compound, case, theory, remark, adsorption energy (negative if bound) [eV]
"Si2Cl6 on defective single-layer MoS2 (unsupported), with 1 in 16 S sites of the top S layer vacant", 0.72 intact molecules per nm², HSE06-D3//r2SCAN+rVV10, not checked against measurements, -0.88